According to r²SCAN, Al1 La1 Ni1 (#62) has a magnetic moment of 0.00 μB per atom.